Crystal, Symmetry, Method, Magnetic moment per atom [Bohr magnetons per atom]
Y2InGe2, P4/mbm, r2SCAN meta-GGA, 0.00
HfCaN2, R-3m, DFT (PBEsol), 0.00
Ga4Ni8N, P4/mmm, r2SCAN meta-GGA, 0.00
Ti6Sc5B10C6, P3m1, r²SCAN+rVV10, 0.00